## ZnSiGeO5 (C2/c, monoclinic)
PBEsol results
mean atomic volume: 10.5 Å³/atom